First-principles data

* CuEu (P6_3/mmc): HSE06 average DOS within approximately ±0.2 eV of the Fermi level 0.507 states/eV per atom, spin polarization around the Fermi energy 27.36 %, highest spin moment of any atom 7.011 μ_B
* Cu2Mg2Sr (I4/mmm): HISS average DOS within approximately ±0.2 eV of the Fermi level 0.465 states/eV per atom, modulus of rigidity (Hill average) 10.56 GPa, Hill-averaged Young's modulus 29.13 GPa, C11 44.17 GPa, C12 39.77 GPa, C13 35.27 GPa
* Cu3Ag5 (I4mm): PBEsol average DOS within approximately ±0.2 eV of the Fermi level 0.253 states/eV per atom, modulus of rigidity (Hill average) 37.29 GPa, Hill-averaged Young's modulus 102.3 GPa, C11 163.0 GPa, C12 116.7 GPa, C13 121.9 GPa
* MgTaRuAu (F-43m), on the lattice of MgTaRuIr: HSE06 average DOS within approximately ±0.2 eV of the Fermi level 0.486 states/eV per atom, ⟨v_F⟩ 5.547 10⁵ m/s
* Pt6TiY (P4/mmm), +1.12% shear deformation between [110] and [001]: v2-sregTM average DOS within approximately ±0.2 eV of the Fermi level 0.475 states/eV per atom
* AuPd3 (Cmmm), at 4.5 GPa: LDA (VWN) average DOS within approximately ±0.2 eV of the Fermi level 1.500 states/eV per atom, ⟨v_F⟩ 2.750 10⁵ m/s
* NiPdMn4 (Amm2): TASK average DOS within approximately ±0.2 eV of the Fermi level 1.059 states/eV per atom
* Cu2SnTe3 (Imm2), +0.5% biaxial strain in the (010) plane: optB88-vdW average DOS within approximately ±0.2 eV of the Fermi level 0.219 states/eV per atom, ΔE vs. the undeformed cell 0.465 meV per atom, average in-plane stress (tensile positive) 0.394 GPa
* RuIr4Si5 (Cmmm): PBEsol average DOS within approximately ±0.2 eV of the Fermi level 0.338 states/eV per atom
* CoFe3N4 (P-43m), under biaxial strain of +1% in the (001) plane: LAK average DOS within approximately ±0.2 eV of the Fermi level 0.375 states/eV per atom
* AlPdLa (C2/m): r2SCAN+rVV10 average DOS within approximately ±0.2 eV of the Fermi level 0.477 states/eV per atom
* BiIn4 (Cmce): BLYP (remark: doubtful) average DOS within approximately ±0.2 eV of the Fermi level 0.444 states/eV per atom